Simulation summary

crystal	space group	method	remark	ΔEf [eV per atom]
SrAl2HfO6	P-6m2	DFT (r2SCAN)	-	-2.43
Co4LiGaGe2	P4/mmm	SCAN	doubtful: it includes the strain energy of another functional's geometry	-0.18